adsorbed MoBr3 on the Mo–Si-terminated t-MoSi2(110) surface (t = tetragonal)
functional: detailed balance with unit sticking on r2SCAN+rVV10//rev-vdW-DF2
remark: the same calculation in rev-vdW-DF2 missed its lab check on binding energies
log10 of the desorption rate constant in s⁻¹ (200 °C): -33.1
log10 of the desorption rate constant in s⁻¹ (300 °C): -24.2
log10 of the desorption rate constant in s⁻¹ (400 °C): -17.9

aqueous [Zn(P2O7)(H2O)4]²⁻, octahedral, singlet, ligand bound by 2 phosphoryl O; ligand, in any protonation state: pyrophosphate
functional: B3LYP-D4/C-PCM with no outer waters
O-H bond length of the most positive H: 0.971 Å
zero-point energy: 336.9 kJ/mol
coordination number of Zn: 6

Sc segregant at the Σ11 (113)[1-10] STGB in fcc Cu, areal solute density 1/0.85 nm⁻²
functional: DFT-PBEsol
remark: only its sign in r2SCAN was checked against measurements
Rice-Wang change in the work of separation per solute atom (negative if embrittling) (solute at its most stable site on either fracture surface): -0.24 eV

Si–Cl bond scission by OH⁻(aq) in the SiH2(SiH3)–Cl cluster representing a halogen-etched Si surface, microsolvated by 3 additional H2O, c(etchant) = 1 mol/L, direct path without an adduct
functional: LC-ωPBE-D3(BJ)/SMD//B3LYP-D4
remark: this method missed its lab check; no saddle was found, so a constrained structure stands in for it; in ωB97M-V/SMD it lies below a neighboring minimum, so is no barrier from that side
Gibbs energy of the transition state relative to the separated reactants (Si-O forms, Si-Cl breaks and H transfer, 25 °C): 29.9 kJ/mol

the reaction Al(C2H5)F* → Al(C2H5)* + F* on Al-terminated Al3Ta(110)
functional: harmonic transition-state theory on r2SCAN+rVV10//rev-vdW-DF2
remark: the same calculation in rev-vdW-DF2 missed its lab check on barriers
log10 of the forward rate constant in s⁻¹ (200 °C): 5.5
log10 of the forward rate constant in s⁻¹ (300 °C): 7.0
log10 of the forward rate constant in s⁻¹ (400 °C): 8.1

single Fe adatom on suspended graphene with a 555-777 divacancy (3 pentagons, 3 heptagons), transition-state structure for through-plane migration across the sheet
functional: r2SCAN+rVV10
distance from the sheet's mid-plane: 0.08 Å
Bader charge of Fe: 0.88 e
Hirshfeld moment of Fe: 1.01 μB
net spin moment: 0 μB
shortest Fe-C distance: 1.71 Å
deformation energy of the sheet: 6.67 eV

bixbyite indium oxide in Ia-3, Sc at the In position (Sc_In), ground-state configuration in each charge state
functional: DD-r2SCAN
remark: the supercell may bias an open shell's anisotropy; not checked against measurements
slope of the formation energy with tensile biaxial strain in the (001) plane (charge +1, Fermi level at the valence band top, minimum over orientations): -24 meV/%
slope of the formation energy with tensile biaxial strain in the (001) plane (charge +1, Fermi level at the valence band top, maximum over orientations): 32 meV/%
slope of the formation energy with tensile strain under uniaxial stress along [110] (charge +1, Fermi level at the valence band top, minimum over orientations): -12 meV/%
slope of the formation energy with tensile strain under uniaxial stress along [110] (charge +1, Fermi level at the valence band top, maximum over orientations): 20 meV/%

Si(100)-(2×1), with one H on each dimer atom, band of the symmetric C-H stretch of CH3 bonded to Al (2 modes per cell) at the reacting site after the step Si-H* + AlMe3 → Si-AlMe2* + CH4, 1.2 nm² cell
functional: r2SCAN+rVV10
remark: the product may have lower forms
harmonic wavenumber (intensity-weighted mean): 2992 cm-1
anharmonic wavenumber (Morse estimate): 2863 cm-1
harmonic wavenumber with D in place of H: 2150 cm-1

5-atom Ir cluster on the bare IrO2(110) surface, minimum-energy configuration found, non-reacted with the surface
functional: DFT-PBEsol
remark: the same calculation in r2SCAN+rVV10 missed its lab check; the thin slab distorts
energy per atom relative to the bulk metal: 1.62 eV
binding energy per atom against free atoms (positive if bound): 6.75 eV
energy to split into adsorbed clusters of 3 and 2 atoms: 3.59 eV

CH2CCH2 adsorbed on Al/Ir-terminated IrAl(110)
functional: rev-vdW-DF2
shortest bond from adsorbate C to surface Ir: 2.18 Å
shortest bond from adsorbate C to surface Al: 1.99 Å
C-H bond length within the adsorbate: 1.10 Å
longest C-C bond length within the adsorbate: 1.45 Å

rhombohedral yttrium oxyfluoride, Ti at the Y position (Ti_Y)
functional: DD-RSH-CAM
remark: this method missed its lab check on levels
zero phonon line (hole capture at charge 0): 4.97 eV
relaxation energy (hole capture at charge 0): 1.97 eV
mean phonon energy (hole capture at charge 0): 65 meV
lower bound on the Huang Rhys factor (hole capture at charge 0): 30.6
classical barrier to nonradiative capture (hole capture at charge 0): 1.13 eV
emission peak if radiative (hole capture at charge 0): 2.99 eV

one Zn atom on free-standing pristine monolayer 1H-MoS2
functional: RPBE on r2SCAN+rVV10 geometries
remark: the same calculation in r2SCAN+rVV10 missed its lab check
binding energy (at its deepest site, against the free atom, positive if bound): -0.15 eV
energy relative to the free atom (at the transition state for passing through): 6.22 eV

lone molybdenum adatom on suspended monolayer 1H-WSe2 with one W vacancy and its entire first Se coordination shell of six atoms also vacant
functional: r2SCAN+rVV10
remark: not checked against measurements; the empty opening is metastable; leaving the opening costs more
barrier to pass through the sheet from where it lands: 0.45 eV

silicon dangling bond back-bonded to three silicon atoms near the interface of Al2O3 with Si(001), 0.5 Å into the Si from interface 2, the lower (001) face of Si against Al2O3, total charge 0, reaction: Si• + HF → Si-F + H
functional: HISS
remark: one path at one site in one model; the released atom ends up bonded, not free; an end point may not be fully relaxed; the path dips below its start; the path dips below its end; the products have a lower arrangement; not checked against measurements
reaction energy (final less initial state): -0.10 eV

isolated neutral Ni–Pb atom pair, lowest electronic state obtained, classical binary collision, repulsive part of the potential only, energy in the centre-of-mass frame
functional: scalar-relativistic LDA
remark: not checked against measurements
momentum-transfer cross section (at 100 eV): 4.64 Å²
momentum-transfer cross section (at 300 eV): 3.01 Å²
momentum-transfer cross section (at 1000 eV): 1.69 Å²
momentum-transfer cross section (at 3000 eV): 0.942 Å²

amorphous In-Ga-Zn oxide (In:Ga:Zn = 1:1:4), Zn atom (bonded to 5 O; to 4 O without the defect; 2.65 Å from the defect) at interstitial H (charge -1; as a hydroxyl; nearest metals In at 2.5 Å, Zn at 2.7 Å, Zn at 2.7 Å, Zn at 2.7 Å and Zn at 2.7 Å)
functional: DFT (r2SCAN)
remark: not checked against measurements; a learned potential made the glass; metals trap two of the electrons, and in HSE06 such forms are almost never as stable as charge +1; includes a lasting rearrangement of the glass; without the cell's charged background, about 0.2 eV higher per unit of positive charge; with the core hole its sign may differ
initial-state Zn 1s binding-energy shift (relative to its element's mean in the defect-free film): -0.28 eV
initial-state Zn 1s binding-energy shift (relative to the same atom without the defect): -0.27 eV

hydroxylated monoclinic HfO2(-111) with 2.3 terminal OH, 2.3 bridging OH and 2.3 H2O per nm², etch step *Hf + *OH + HF(g) + NH3(g) → *Hf-F + H2O(g) + NH3(g) (HF turning OH into H2O, with NH3 as the proton's relay), lateral cell area of 1.31 nm²
functional: rev-vdW-DF2//r2SCAN+rVV10
remark: not checked against measurements; a higher saddle may lie on the way; the product is barely a minimum; the saddle covers only a later part of the step; the saddle covers only part of the step
reverse barrier (from the adsorbed products): 0.01 eV

F_O in amorphous In-Ga-Zn-O (In:Ga:Zn = 1:2:1), O site with bonds to Ga (1.84, 1.87 Å) and Zn (2.33 Å) before defect formation, ε_F at the CBM, μ = ½E(F2) and ½E(O2)
functional: HSE06 (relaxed in HSE06)
remark: a learned potential made the glass; not checked against measurements; one site in one model; includes a lasting rearrangement of the glass
formation energy (charge -1): 0.23 eV

bare Co(0001) surface, ordered monolayer of the thiol C11H24OS (R-SH → RS* + ½ H2, R = 11-hydroxyundecyl), 3.81 × 10¹⁴ molecules/cm², 1 per cell
functional: r2SCAN+rVV10 on rev-vdW-DF2 geometries
remark: not checked against measurements
reaction energy per molecule (from the uncoated surface and the gas, negative if favourable): -2.60 eV
work function of the uncoated surface: 5.12 eV

intermediate in the gas-phase formation of HfF3I and AlFI2 from HfF4 and AlI3 via ligand exchange, on the singlet surface but off the reaction path, with the old bonds as well as the new
functional: ωB97X-D3(BJ)
Al-F distance (bond that the reaction forms): 1.76 Å
Al-F Mayer bond order (bond that the reaction forms): 0.74

gas-phase formation of In(CH3O)F2 and HF from InF3 and CH3OH by protonolysis
functional: PW6B95-D3(BJ)//ωB97X-D3(BJ)
reaction enthalpy at 298 K: 23.7 kJ/mol

loss of one F atom from adsorbed Al(CH3)F to the Ru(0001) surface, leaving Al(CH3)* and F*
functional: harmonic transition-state theory on optB88-vdW//rev-vdW-DF2
remark: the same calculation in rev-vdW-DF2 missed its lab check on barriers
log10 of the forward rate constant in s⁻¹ (200 °C): 2.5
log10 of the forward rate constant in s⁻¹ (300 °C): 4.4
log10 of the forward rate constant in s⁻¹ (400 °C): 5.7
log10 of the backward rate constant in s⁻¹ (300 °C, per site at unit coverages): 11.8

BaAu2 in P6/mmm, r²SCAN geometry
functional: LAK + Boltzmann transport with a constant mean free path
remark: not checked against measurements
transverse orbital magnetoresistance Δρ/ρ (averaged over three axes, with field times mean free path at 100 T nm): 1.3 %
transverse orbital magnetoresistance Δρ/ρ (averaged over three axes, with field times mean free path at 1000 T nm): 44 %
longitudinal orbital magnetoresistance Δρ/ρ (averaged over three axes, with field times mean free path at 100 T nm): 0.83 %
longitudinal orbital magnetoresistance Δρ/ρ (averaged over three axes, with field times mean free path at 1000 T nm): 13 %

bilayer of α-In2Se3-type Ga2S3 (fourfold side down) on α-In2Se3-type Ga2S3 (fourfold side up) in AcBbA CbBaC stacking, site letters run upward through the stack, cations lowercase and anions uppercase
functional: HSE06 on r2SCAN+rVV10 geometries
remark: not checked against measurements
calculated band gap: 2.63 eV